Calculated properties

Within DFT-r2SCAN, rhombohedral TlLaS2O8 (R-3m) is found to have a m* of holes parallel to the (001) plane of 2.0 m0 and a m*h,∥c of 47 m0.
IrTe2Br (R3m) was studied in r²SCAN+rVV10, where its m* of holes parallel to the (001) plane equals 1.4 m0 and its m*h,∥c equals 1.8 m0.
Rb2HgAuI6 (C2/m) was studied in r²SCAN+rVV10, where its mh* (3° from c) equals 1.2 m0, its b-axis hole effective mass equals 5.5 m0 and its mh at 3° to the (100) plane normal equals 8.5 m0.
Within DFT-r2SCAN, tetragonal WHfMgO6 (P4_2nm) is found to have a m* of holes parallel to the (001) plane of 1.9 m0 and a m*h,∥c of 2.5 m0.
tetragonal GaPt2Ti2Sb (I-42d) was studied in DFT-r2SCAN, where its m* of holes parallel to the (001) plane equals 1.5 m0 and its m*h,∥c equals 1.6 m0.
tetragonal CsHF (I4/mmm) was studied in r²SCAN+rVV10, where its m* of holes parallel to the (001) plane equals 1.6 m0.
tetragonal BeCaF4 (I4_1/amd) was studied in DFT-r2SCAN, where its m* of holes parallel to the (001) plane equals 5.4 m0 and its m*h,∥c equals 11 m0.
triclinic CrBa2N3 (P-1) was studied in DFT-r2SCAN, where its hole effective mass at 20° from the c* axis equals 2.8 m0, its mh at 28° to the (100) plane normal equals 10 m0 and its hole effective mass mh* at 17° from [010] equals 20 m0.